Computed values

When the surface reaction cyclo[C(C)CHCHCHCH](ads) → cyclo[C(C)CCHCHCH](ads) + H(ads) on Ir(211) is calculated with r2SCAN+rVV10//rev-vdW-DF2 (remark: not checked against measurements), the reaction energy (each species adsorbed separately) is -0.24 eV.
When the reaction [C4H12NSi]* + Ru(C6H6)(chd) → [C4H12NSi]Ru(C6H6)* + chd (Ru(C6H6)(chd) = (benzene)(1,3-cyclohexadiene)ruthenium) at a full inhibitor layer of bis(dimethylamino)dimethylsilane (bound by SiMe2(NMe2)2 + H* → SiC4H12N* + C2H7N; 2.1 per nm²) on amorphous SiO₂ with 4.1×10¹⁴ OH/cm² (1.45 nm² cell) is calculated with optB88-vdW//r2SCAN+rVV10 (remark: not checked against measurements; one patch of a glass that a learned potential made; the separated products may be too high; the slab has a lower form), the reaction energy (from the separated reactants to the separated products) is 2.35 eV.
When the reaction O-H* + Ru(chd)(CO)3 → O-Ru(CO)3(chd·H)* (Ru(chd)(CO)3 = tricarbonyl(1,3-cyclohexadiene)ruthenium) on TiN(111) capped by 1 ML O in the next-layer N positions, with one in three O bearing H (0.93 nm² cell) is calculated with r2SCAN+rVV10 (remark: not checked against measurements), the reaction energy (from the separated reactants to the adsorbed products) is -0.61 eV.
We ran optB88-vdW//r2SCAN+rVV10 on the reaction Ru(chd)(CO)3 → Ru(chd)(CO)2* + CO* (Ru(chd)(CO)3 = tricarbonyl(1,3-cyclohexadiene)ruthenium) on clean W(110) surface (1.13 nm² cell) (remark: not checked against measurements) and found that its reaction energy (from the separated reactants to the adsorbed products) is -4.88 eV.